First-principles data

Within r2SCAN, YScAlInN4 (Cm) (1 + 1 superlattice) is found to have a mean distance from In to its 6 nearest neighbours of 2.365 Å and a mean distance from Al to its 6 nearest neighbours of 2.236 Å.